First-principles data

With DFT (r2SCAN), we obtain for BaMgS2O7 in Ama2, orthorhombic a theoretical direct band gap of 0.903 eV.